We ran r2SCAN+rVV10 on TlGaSSe (space group C2/m, #12) and found that its a-axis lattice constant is 10.73 Å, its unit-cell parameter b is 3.901 Å, its cell parameter along the c axis is 9.970 Å, its volumetric mass density is 6.500 g/cm³, its nearest-neighbor distance averaged over all atoms is 2.527 Å and its interaxial angle β in the conventional cell is 109.4 °.

We ran r2SCAN on BaCaMo4O8 (space group Amm2, #38) (+2.4% [001] uniaxial strain) and found that its volume per atom is 12.0 A^3/atom.

When MgCd3SeTeS2 (space group Amm2) is calculated with MACE-MPA-0 (machine-learned potential), the arithmetic mean of the Voigt and Reuss shear moduli is 14.64 GPa, the VRH-averaged elastic modulus E is 39.49 GPa, the highest Γ-point phonon frequency of the simulation cell is 299.6 cm^-1, the mixing energy relative to MgCd3SeTe3 and MgCd3SeS3 in the Amm2 structure is 22.61 meV atom⁻¹, the Poisson's ratio (Hill) is 0.349 and the polycrystalline P-wave velocity is 3.738 km s⁻¹.

We ran PBEsol on Zr3TiNb2N6 (space group C2/m, #12) and found that its calculated VBM–CBM gap is 0.00 eV.

We ran PBEsol on LuSc2N (space group R-3m, #166) (remark: without LO-TO splitting) and found that its highest phonon wavenumber at q = 0 (without LO–TO splitting) is 455 cm^-1.

We ran MS2 on Cu2SiTe3 (space group Imm2) and found that its D(E) averaged from about 0.2 eV below to about 0.2 eV above EF is 0.119 states/eV per atom.

We ran r2SCAN on Sc5Y3N8 (space group R-3m, #166) and found that its CBM effective mass is 0.22 mₑ.

When Ni2AlSi2 (space group P-3m1) is calculated with HISS, the softest optical mode frequency at q = 0 (negative if unstable) is 107.2 cm^-1.

We ran r2SCAN on Nb2GaC MAX phase (space group P63/mmc) (-0.75% biaxial strain in the (0001) plane) and found that its out-of-plane strain normal to (0001) is 0.724 %.

When Mg2Pt3Zn3 (space group Amm2, #38) is calculated with LDA, the D(E) averaged from about 0.2 eV below to about 0.2 eV above EF is 0.242 states/eV per atom.

When MoRu2Ni (space group P4/mmm) is calculated with PBEsol, the elastic tensor component C13 is 243.7 GPa, the elastic tensor component C33 is 432.5 GPa, the elastic tensor component C44 is 197.1 GPa, the Poisson's ratio (Hill) is 0.278, the polycrystalline P-wave velocity is 6.739 km s⁻¹ and the shear sound speed (polycrystalline) is 3.739 km s⁻¹.

When Nb2Mo4IrPt (space group Pm, #6) is calculated with PBEsol, the formation energy is -0.22 eV atom⁻¹.

We ran HSE06 on Na4OBrI (space group I4mm) and found that its a-axis lattice constant is 4.588 Å, its cell parameter along the c axis is 15.58 Å, its volumetric mass density is 3.187 g/cm³ and its nearest-neighbor distance averaged over all atoms is 2.525 Å.

When PdNi2ZnCd2 (space group I4mm) is calculated with vdW-DF3-opt1, the D(E) averaged from about 0.4 eV below to about 0.4 eV above EF is 0.413 states/eV per atom.

We ran PBEsol on Ta2MoN3 (space group R32) (+2% uniaxial strain along [0001]) and found that its D(E) averaged from about 0.2 eV below to about 0.2 eV above EF is 0.391 states/eV per atom, its ΔE vs. the undeformed cell is 8.789 meV atom⁻¹ and its stress along the uniaxial loading direction (positive for tension) is 13.61 GPa.

When Mg3N2 (space group P63/mmc, #194) (-2.25% (0001) biaxial strain, out-of-plane dimension fixed) is calculated with LDA, the softest optical mode frequency at q = 0 (negative if unstable) is 138.5 cm^-1.

When Sr2CN2F2 (space group P-3m1) is calculated with HISS, the bulk elastic modulus is 68 GPa.

We ran HSE06 on MnPbAl2 (space group I4/mmm) (on the lattice of MnGaAl2) (remark: doubtful) and found that its softest optical mode frequency at q = 0 (negative if unstable) is 113.2 cm^-1.

When MnRe3Ga4Si4 (space group I4mm) (+1.5% uniaxial strain along [110]) is calculated with PBEsol, the volume per atom is 13.3 A^3/atom.

We ran r2SCAN+rVV10 on Ba2GaO3Cl (space group P4/nmm, #129) and found that its volume per atom is 17.4 A^3/atom.

We ran r2SCAN on BaGe2Sn3 (space group P6/mmm) and found that its volume per atom is 28.4 A^3/atom.

We ran MACE-MPA-0 (machine-learned potential) on Hf4PtCo (space group P4/mmm) and found that its elastic tensor component C44 is 64.75 GPa, its Poisson's ratio (Hill) is 0.330, its polycrystalline P-wave velocity is 3.815 km s⁻¹, its shear sound speed (polycrystalline) is 1.923 km s⁻¹ and its θD^el is 242.0 K.

We ran PBEsol on Li6As2O6SeS (space group R3) and found that its softest optical mode frequency at q = 0 (negative if unstable) is 68.40 cm^-1.

When Na2SnGeCl6 (space group R3, #146) is calculated with HSE06, the θD^el is 127.9 K.